Simulation summary

[HSE06] SrTiO3 [R-3], (11-20) surface, 5.4 Å film: electron affinity = 1.52 eV; vs experiment: SrTiO3 (Pm-3m): electron affinity = 3.9 eV
[GGA-PBEsol] 3R β-CuCNS, B substitutional on C (BC), substituted fraction x = 1/13 (remark: doubtful): net spin moment of the cell = 0.496 μB, largest spin moment on one atom = 0.079 μB
[PBEsol+D3(BJ)] K4AgCl5 [I4], (100) slab, 14.3 Å thick: ionization energy = 5.03 eV
[GGA-PBEsol] Cs2AuMnBr6 [I4/mmm], (100) slab, 3.9 Å thick: ionization energy = 5.95 eV
[r2SCAN+D3(BJ)] BiInSb6Te12 [P1]: lattice constant a = 4.293 Å, lattice constant b = 7.424 Å, lattice constant c = 20.74 Å
[SevenNet-0 (machine-learned potential)] BaSrPtZn [R3m]: lowest optical phonon at the zone centre (negative if imaginary) = 43.91 cm⁻¹
[TASK] ordered Sc0.75Ga0.25N [Cmmm], Si substitutional on N (SiN) (next to 2 Ga and 4 Sc), 12.5% Si-doped: calculated widest gap near the Fermi level = 0.624 eV, calculated gap between filled and empty levels = 0.000 eV
[HSE06] KSnF3 [R-3], (10-11) surface, 10.7 Å film: mean distance to the nearest neighbour = 2.175 Å, distance between the film's outermost nuclei = 10.14 Å, shortest distance between two atoms = 2.032 Å
[PET-MAD-S 1.6+D3(BJ) (machine-learned potential)] RbScGeBr6 [P312], (11-20) slab, 3.5 Å thick: surface energy = 0.22 J/m²
[GGA-PBEsol] Co2AlGe2 [P-3m1], (0001) slab, 9.4 Å thick: density of states within about 0.2 eV of the Fermi level = 0.432 states/eV per atom
[GGA-PBEsol] VMo2 [C2/m]: density of states within about 0.2 eV of the Fermi level = 0.547 states/eV per atom, shear modulus (Hill average) = 106.1 GPa, Young's modulus (Hill average) = 279.6 GPa, Poisson's ratio (Hill average) = 0.318, longitudinal speed of sound in a polycrystal = 6.542 km/s, transverse speed of sound in a polycrystal = 3.382 km/s
[EV93] La3InSn3 [C2/m], (001) slab, 14.7 Å thick: work function = 2.60 eV